Calculated properties

DFT-r2SCAN predicts that monoclinic Ba2InSbP in P21/m, no. 11 (at 1 GPa) has a cell volume per atom of 35 Å3/atom.

DFT-PBEsol gives monoclinic Ti4CoNiAl5 in Pm, no. 6 a cell volume per atom of 15 Å3/atom.

BEEF-vdW gives trigonal PbHg5S4Se2 in P3m1, no. 156 a cell volume per atom of 31 Å3/atom.

MEAM (force field) gives tetragonal Mn2Fe3Co2 in I4mm, no. 107 a cell volume per atom of 12 Å3/atom.

vdW-DF2 gives HfZr3N4 in C2/m (-0.75% uniaxial strain along [100]) a cell volume per atom of 13 Å3/atom.

DFT-r2SCAN gives Li4CoSn2S7 in C2 a cell volume per atom of 21 Å3/atom.

DFT-PBEsol predicts that HfSiC2 in R3m (+0.75% uniaxial strain along [0001]) has a cell volume per atom of 13 Å3/atom.

DFT-r2SCAN gives monoclinic Zr2MoGe2Si4 in C2, no. 5 (at 6 GPa) a cell volume per atom of 15 Å3/atom.